Computed values

Formula	Space group	Theory	Formation energy [eV per atom]	measured
Ca3FeRhO6	R-3c	HSE06	-2.28	-
zinc-blende AlP	-	HSE06	-0.74	formation enthalpy = -166.5 kJ/mol (single crystal, 298 K)
MgCdTe2	P-4m2	r²SCAN	-0.81	-
Ni5GeAs	P4/mmm	r²SCAN	-0.24	-
Al3LiP2Se2	P-4m2	r²SCAN	-0.99	-
Ca7Ge3N2	Cmmm	r²SCAN	-0.86	-
stannite InZn2CuSe4	-	r²SCAN	-0.70	-
Mg2Ge2As3P	C2	r²SCAN	-0.37	-
Pd2BiTe3	P-3m1	r²SCAN+rVV10	-0.33	-
BaP3	P21/c	r²SCAN	-0.83	-
SnMn	P6/mmm	r²SCAN	-0.04	-
Ir2LaO6	P-31m	r²SCAN	-1.67	-